Within derived from the Bethe-Salpeter equation (on r2SCAN's bands) and from G0W0 with the Bethe-Salpeter equation (from r2SCAN), (Se4)(SO3F)2 (space group P-1) is found to have a S–T gap normalized to the singlet excitation energy of 43 %.

Within derived from the Bethe-Salpeter equation (on r2SCAN's bands) and from G0W0 with the Bethe-Salpeter equation (from r2SCAN), GeTe2Se2S6O18F6 (space group P-1) is found to have a S–T gap normalized to the singlet excitation energy of 72 %.

(As2F2)(AsCl3)6 (space group P-1) was studied in derived from the Bethe-Salpeter equation (on r2SCAN's bands) and from G0W0 with the Bethe-Salpeter equation (from r2SCAN), where its S–T gap normalized to the singlet excitation energy equals 59 %.